Computed values

Calculations on CeCr2B6 (Immm) with a learned potential, quasi-harmonic to first order, on a structure that the potential relaxed and DFT didn't yield a MLIP-predicted c-axis CTE at room temperature of 2.5 ×10⁻⁶ K⁻¹. Calculations on LaTeBr (No. 129) with a learned potential, quasi-harmonic to first order, on a structure that the potential relaxed and DFT didn't yield a MLIP-predicted c-axis CTE at room temperature of 13.2 ×10⁻⁶ K⁻¹. Calculations on Ba3Tb3B5O15 (No. 186) with a learned potential, quasi-harmonic to first order, on a structure that the potential relaxed and DFT didn't yield a MLIP-predicted c-axis CTE at room temperature of 17.3 ×10⁻⁶ K⁻¹. Calculations on La4Rh3 (No. 220) with a learned potential, quasi-harmonic to first order, on a structure that the potential relaxed and DFT didn't yield a MLIP-predicted c-axis CTE at room temperature of 11.0 ×10⁻⁶ K⁻¹.